First-principles data

transition-state theory on r2SCAN+rVV10 predicts that the reaction Cl* + H* → HCl(g) (recombinative desorption) at two top atoms that face each other across a trough (In-Cl and As-H) on otherwise clean InAs(110) surface (surface cell area 1.57 nm²) (remark: this method missed its lab check on barriers; the products lie above the transition state) has a log10 of the rate constant in s⁻¹ at 400 °C of 9.2, a log10 of the rate constant in s⁻¹ at 550 °C of 9.7 and a log10 of the rate constant in s⁻¹ at 700 °C of 10.1.

transition-state theory on r2SCAN+rVV10 predicts that the ligand transfer O* + NbCl5 → O-NbCl4* + Cl*, which hands Cl to a top Al atom (originally bonded to 3 O) on bare amorphous Al2O3 (1.11 nm² cell) (remark: not checked against measurements; a higher saddle may lie on the way; a ligand has nearly transferred in the adsorbed state; one patch of a glass that a learned potential made) has a log10 of the rate constant (s⁻¹) from the adsorbed state at 150 °C of 2.7, a log10 of the rate constant (s⁻¹) from the adsorbed state at 250 °C of 4.5 and a log10 of the rate constant (s⁻¹) from the adsorbed state at 350 °C of 5.7.

transition-state theory on HSE06-D3(BJ)//r2SCAN+rVV10 predicts that the reaction O-H* + SbBr3 → O-SbBr2* + HBr (first ligand exchange) on silanol-terminated SiO2(101) in the α-cristobalite structure, α_OH = 4.9 OH/nm² (single silanols only) (surface cell area 1.63 nm²) (remark: r2SCAN+rVV10 missed its lab check on barriers; a higher saddle may lie on the way; the products lie above the transition state) has a log10 of the rate constant in s⁻¹ from the adsorbed state at 300 °C of 5.7 and a log10 of the rate constant in s⁻¹ from the adsorbed state at 400 °C of 6.7.

transition-state theory on rev-vdW-DF2//r2SCAN+rVV10 gives the etch step (*Ge)(*GeH)2Ge(OH) + H2O(g) + NH3(g) → (*Ge)(*GeH)Ge(OH)2 + *GeH2 + NH3(g) (H2O breaking the Ge-Ge chain bond, with NH3 as the proton's relay) on (110) surface of germanium with every outermost atom terminated by a single hydrogen atom (1.36 nm² supercell) (remark: r2SCAN+rVV10 missed its lab check on barriers) a log10 of the rate constant in s⁻¹ for reaction from the adsorbed state at 25 °C of -18.9, a log10 of the rate constant in s⁻¹ for reaction from the adsorbed state at 250 °C of -5.8 and a log10 of the rate constant in s⁻¹ for reaction from the adsorbed state at 600 °C of 1.1.

transition-state theory on r2SCAN+rVV10 gives the reaction SiH3* → SiH2* + H* (further dissociation; following SiH3(NiPr2) → SiH3* + NiPr2*; the grafted Si is bonded to one N of the surface) on bare β-Si3N4(0001) (1.50 nm² surface cell) (remark: not checked against measurements) a log₁₀(k/s⁻¹) for barrier crossing at 100 °C of 4.8, a log₁₀(k/s⁻¹) for barrier crossing at 200 °C of 6.3, a log₁₀(k/s⁻¹) for barrier crossing at 300 °C of 7.3 and a log₁₀(k/s⁻¹) for barrier crossing at 400 °C of 8.0.

transition-state theory on rev-vdW-DF2//r2SCAN+rVV10 gives the etch step *TaF2 + *F → TaF3(g) (the Ta is an adatom, and takes F from the terrace) on Ta(110) with 3.3 F per nm² on its terrace (1.23 nm² cell) (remark: not checked against measurements; the products lie above the transition state) a log10 of the rate constant for crossing the barrier (in s⁻¹) at 25 °C of -4.0, a log10 of the rate constant for crossing the barrier (in s⁻¹) at 250 °C of 3.2 and a log10 of the rate constant for crossing the barrier (in s⁻¹) at 600 °C of 7.0.

transition-state theory on HSE06-D3(BJ)//r2SCAN+rVV10 gives the etch step *GaCl2 + Cl2(g) → *GaCl2-Cl + Cl (on 1 As), where Cl is shared with Ga (Cl2 splitting its Cl-Cl bond; once the site has reacted with 2 Cl2) on (110) face of GaAs with no preadsorbed species (1.35 nm² supercell) (remark: not checked against measurements; a barrierless path may exist; a higher saddle may lie on the way; a lower path may exist; the molecule first splits at other atoms; the saddle covers only a later part of the step) a log10 of the first-order rate constant (s⁻¹) for crossing the barrier from the path's starting structure at 25 °C of 7.4, a log10 of the first-order rate constant (s⁻¹) for crossing the barrier from the path's starting structure at 250 °C of 9.6 and a log10 of the first-order rate constant (s⁻¹) for crossing the barrier from the path's starting structure at 600 °C of 10.8.

transition-state theory on r2SCAN+rVV10 gives the reaction TiCl3* → TiCl2* + Cl* (further dissociation; following TiCl4 → TiCl3* + Cl*; the grafted Ti is bonded to three Al of the surface) on unpassivated Al(111) surface (surface cell area 1.10 nm²) (remark: not checked against measurements; a lower path may exist) a base-10 logarithm of the rate constant (s⁻¹) at 100 °C, with the start of the path as the reference state of 5.6, a base-10 logarithm of the rate constant (s⁻¹) at 200 °C, with the start of the path as the reference state of 7.1, a base-10 logarithm of the rate constant (s⁻¹) at 300 °C, with the start of the path as the reference state of 8.1 and a base-10 logarithm of the rate constant (s⁻¹) at 400 °C, with the start of the path as the reference state of 8.8.

transition-state theory on RPBE//r2SCAN+rVV10 gives the reaction O-Ti(NMe2)3* + H2O → O-Ti(NMe2)2(OH)* + HNMe2 (co-reactant's ligand exchange; following O-H* + Ti(NMe2)4 → O-Ti(NMe2)3* + HNMe2; the grafted Ti is bonded to two O of the surface) on hydroxylated monoclinic ZrO2(-111) surface bearing 4.5 bridging OH per nm² (1.33 nm² surface cell) (remark: r2SCAN+rVV10 missed its lab check on barriers; a higher saddle may lie on the way; a lower path may exist; the barrier may be largely the molecule's release from another site) a log10 of the rate constant (s⁻¹) for reaction from the adsorbed state at 400 °C of 3.2.

transition-state theory on HSE06-D3(BJ)//r2SCAN+rVV10 gives the reaction O-H* + GeI4 → O-GeI3* + HI (first ligand exchange) on hydroxylated monoclinic HfO2(-111), with 2.3 terminal OH and 2.3 bridging OH per nm² (1.31 nm² surface cell) (remark: r2SCAN+rVV10 missed its lab check on barriers; the products lie above the transition state; the saddle may be that of another motion) a lg(k/s⁻¹) from an intermediate at 100 °C of 8.2, a lg(k/s⁻¹) from an intermediate at 200 °C of 9.2, a lg(k/s⁻¹) from an intermediate at 300 °C of 9.8 and a lg(k/s⁻¹) from an intermediate at 400 °C of 10.3.

transition-state theory on HSE06-D3(BJ)//r2SCAN+rVV10 gives the reaction O-H* + O-GaMe2* → (O)2GaMe* + CH4 (later ligand exchange; following O-H* + GaMe3 → O-GaMe2* + CH4; the grafted Ga is bonded to one O and one OH of the surface) on Si(100)-(2×1), with one OH and one H on each dimer, and every OH on the same side of the row (1.18 nm² cell) (remark: r2SCAN+rVV10 missed its lab check on barriers) a log₁₀(k/s⁻¹) for barrier crossing at 100 °C of -1.4, a log₁₀(k/s⁻¹) for barrier crossing at 200 °C of 1.6, a log₁₀(k/s⁻¹) for barrier crossing at 300 °C of 3.5 and a log₁₀(k/s⁻¹) for barrier crossing at 400 °C of 4.8.

transition-state theory on HSE06-D3(BJ)//r2SCAN+rVV10 predicts that the reaction O-H* + SiH3(NiPr2) → O-SiH3* + HNiPr2 (first ligand exchange) on hydroxylated rutile SnO2(110), with 4.7 terminal OH and 4.7 bridging OH per nm² (1.29 nm² cell) (remark: r2SCAN+rVV10 missed its lab check on barriers; a higher saddle may lie on the way; a lower path may exist; other bonds change too; sensitive to the slab's thickness) has a log10 of the rate constant in s⁻¹ from the adsorbed state at 100 °C of 10.4, a log10 of the rate constant in s⁻¹ from the adsorbed state at 200 °C of 10.8, a log10 of the rate constant in s⁻¹ from the adsorbed state at 300 °C of 11.1 and a log10 of the rate constant in s⁻¹ from the adsorbed state at 400 °C of 11.3.

transition-state theory on r2SCAN+rVV10 predicts that the reaction O-H* + InMe3 → O-InMe2* + CH4 (first ligand exchange) on 4H-SiC(0001), with one OH on each top Si atom (0.98 nm² cell) (remark: this method missed its lab check on barriers; on the hexagonally stacked one of this polytype's two terraces) has a log10 of the rate constant (s⁻¹) for reaction from the adsorbed state at 300 °C of 8.7 and a log10 of the rate constant (s⁻¹) for reaction from the adsorbed state at 400 °C of 9.2.

transition-state theory on HSE06-D3(BJ)//r2SCAN+rVV10 with a ωB97M-V cluster correction gives the etch step (*Si)SiF3 + *Ge-F → *Si-*Ge + SiF4(g), where the two that stay were already bonded before the step (SiF4 leaving, with a neighbour's F; once the site has reacted with 2 F2) on Si0.5Ge0.5(100)-(2×1):F (one F per dimer atom) (Si center with initial d(Si–F) = 1.56, 1.58, 1.60 Å and d(Si–Si) = 2.33 Å, breaking the 2.33 Å bond, cell area 1.22 nm²) (remark: r2SCAN+rVV10 missed its lab check on barriers; one random arrangement of the alloy) a log10(k/s⁻¹) for barrier crossing at 25 °C of -2.7, a log10(k/s⁻¹) for barrier crossing at 250 °C of 3.9 and a log10(k/s⁻¹) for barrier crossing at 600 °C of 7.4.

transition-state theory on rev-vdW-DF2//r2SCAN+rVV10 gives the reaction NMe2* → MeN=CH2* + H* (ligand's decomposition on a metal; following HNMe2 → NMe2* + H) on bare Co(0001) (0.84 nm² cell) a log10 of the rate constant in s⁻¹ at 100 °C of 4.8, a log10 of the rate constant in s⁻¹ at 200 °C of 6.6, a log10 of the rate constant in s⁻¹ at 300 °C of 7.7 and a log10 of the rate constant in s⁻¹ at 400 °C of 8.5.

transition-state theory on rev-vdW-DF2//r2SCAN+rVV10 predicts that the reaction AlCH3(g) + H* → AlH(CH3)* (insertion in a surface bond) at a surface N atom on H-covered GaN(000-1) (H on three top atoms in four, 1.05 nm² cell) (remark: not checked against measurements) has a log10 of the rate constant in s⁻¹ from the adsorbed state at 700 °C of 9.7, a log10 of the rate constant in s⁻¹ from the adsorbed state at 900 °C of 10.4 and a log10 of the rate constant in s⁻¹ from the adsorbed state at 1100 °C of 10.9.

transition-state theory on HSE06-D3(BJ)//r2SCAN+rVV10 predicts that the ligand transfer F* + TaCl5 → Cl* + TaFCl4, which hands Cl to a top La atom (originally bonded to 9 F) on (0001) LaF3 surface (surface unit cell of 1.33 nm²) (remark: r2SCAN+rVV10 missed its lab check on barriers; a higher saddle may lie on the way; a lower path may exist; other bonds change too; the products lie above the transition state; the saddle may be that of another motion) has a log10 of the rate constant (s⁻¹) from the adsorbed state at 150 °C of 4.6, a log10 of the rate constant (s⁻¹) from the adsorbed state at 250 °C of 6.1 and a log10 of the rate constant (s⁻¹) from the adsorbed state at 350 °C of 7.2.

transition-state theory on rev-vdW-DF2//r2SCAN+rVV10 gives the reaction In(CH3)3(g) + NH2* → NH(In(CH3)2)* + CH4(g) (exchange with a surface group; the two bonds swap partners) at a surface In atom on otherwise H-terminated InN(0001) (θ(H) = 3/4, H adsorbed on a neighbouring In atom, in-plane cell area 1.30 nm²) (remark: not checked against measurements; a lower path may exist; the surface rearranged as it relaxed) a log10 of the rate constant in s⁻¹ from the adsorbed state at 400 °C of 4.4, a log10 of the rate constant in s⁻¹ from the adsorbed state at 550 °C of 5.8 and a log10 of the rate constant in s⁻¹ from the adsorbed state at 700 °C of 6.8.

transition-state theory on rev-vdW-DF2//r2SCAN+rVV10 gives the reaction O-SnBr3* + H2O → O-SnBr2(OH)* + HBr (co-reactant's ligand exchange; following O-H* + SnBr4 → O-SnBr3* + HBr; the grafted Sn is bonded to one O and one OH of the surface) on hydroxylated bixbyite In2O3(111), with 3.4 bridging OH per nm² (1.78 nm² cell) (remark: r2SCAN+rVV10 missed its lab check on barriers; a higher saddle may lie on the way; a lower path may exist; the barrier may be largely the molecule's release from another site; the products lie above the transition state) a log10 of the rate constant in s⁻¹ from the adsorbed state at 400 °C of 4.0.

transition-state theory on rev-vdW-DF2//r2SCAN+rVV10 gives the reaction H2O → OH* + H* (dissociative adsorption) on unpassivated Cu(100) surface (surface cell area 1.01 nm²) (remark: r2SCAN+rVV10 missed its lab check on barriers) a log10 of the rate constant in s⁻¹ from the adsorbed state at 300 °C of 5.3 and a log10 of the rate constant in s⁻¹ from the adsorbed state at 400 °C of 6.2.

transition-state theory on rev-vdW-DF2//r2SCAN+rVV10 predicts that the reaction N-TiF3* + NH3 → N-TiF2(NH2)* + HF (co-reactant's ligand exchange; following N-H* + TiF4 → N-TiF3* + HF; the grafted Ti is bonded to one N of the surface) on TiN(111) capped by a complete NH layer occupying the next N layer's sites (surface cell area 0.93 nm²) (remark: r2SCAN+rVV10 missed its lab check on barriers; the products lie above the transition state) has a log10 of the rate constant in s⁻¹ from the adsorbed state at 300 °C of 3.5 and a log10 of the rate constant in s⁻¹ from the adsorbed state at 400 °C of 4.9.

transition-state theory on rev-vdW-DF2//r2SCAN+rVV10 gives the reaction N2H4(g) → NH2* + NH2* (dissociative adsorption; NH2 goes to the Al adatom and NH2 to the Al rest atom) at an adatom and the nearest rest atom (bare Al and bare Al) on AlN (0001) surface, 2×2, Al adatoms, otherwise adsorbate-free (surface cell area 1.00 nm²) (remark: r2SCAN+rVV10 missed its lab check on barriers; an electron probably moves on adsorption; the surface has already gained unpaired spins) a log10 of the rate constant in s⁻¹ from the adsorbed state at 1100 °C of 11.7, a log10 of the rate constant in s⁻¹ from the adsorbed state at 1350 °C of 12.0 and a log10 of the rate constant in s⁻¹ from the adsorbed state at 1600 °C of 12.3.

transition-state theory on RPBE//r2SCAN+rVV10 predicts that the reaction O-H* + AlEt3 → O-AlEt2* + C2H6 (first ligand exchange) on hydroxylated hexagonal La2O3(0001) surface with 10.0 OH/nm² (surface cell area 1.20 nm²) (remark: r2SCAN+rVV10 missed its lab check on barriers) has a log10 of the rate constant in s⁻¹ from the adsorbed state at 100 °C of 2.0, a log10 of the rate constant in s⁻¹ from the adsorbed state at 200 °C of 4.2, a log10 of the rate constant in s⁻¹ from the adsorbed state at 300 °C of 5.6 and a log10 of the rate constant in s⁻¹ from the adsorbed state at 400 °C of 6.5.

transition-state theory on HSE06-D3(BJ)//r2SCAN+rVV10 predicts that the etch step (*NH)(*O)Si(OH)2 + H2O(g) + H2O(g) → (*O)Si(OH)3 + *NH2 + H2O(g) (H2O breaking the Si-N back bond, with a second H2O as the proton's relay; once the site has reacted with 1 H2O) on non-crystalline Si2N2O with functional groups at areal densities of 1.7 nm⁻² (NH2), 3.4 nm⁻² (OH) and 3.4 nm⁻² (NH) (at the silicon atom originally bound to oxygen at 1.62, 1.63 and 1.66 Å and to nitrogen at 1.71 Å, with the 1.71 Å bond being cleaved, 1.18 nm² slab model) (remark: r2SCAN+rVV10 missed its lab check on barriers; a higher saddle may lie on the way; its edge-sharing tetrahedra may be unusually reactive; one patch of a glass that a learned potential made; one site of one small amorphous model; the products lie above the transition state; the surface is metastable, as it has a lower form) has a log10 of the rate constant in s⁻¹ for reaction from the adsorbed state at 25 °C of -24.3, a log10 of the rate constant in s⁻¹ for reaction from the adsorbed state at 250 °C of -8.8 and a log10 of the rate constant in s⁻¹ for reaction from the adsorbed state at 600 °C of -0.5.